CsNiBr3 in P63/mmc by HISS -> net magnetization 0.4 μB per atom